First-principles data

BaTlPbH (P3m1) was studied in r²SCAN+rVV10, where its formation energy from the elements equals -0.43 eV atom⁻¹.